r2SCAN (on a learned potential's structures, which DFT didn't relax again where its forces were small, with any size correction from that potential's own relaxations) gives Ag24Sb7PS32 (Cm, no. 8) (ion: Ag, by: vacancy, directions: 1) a V_Ag hopping barrier E_mig for the easiest percolating pathway of 0.43 eV.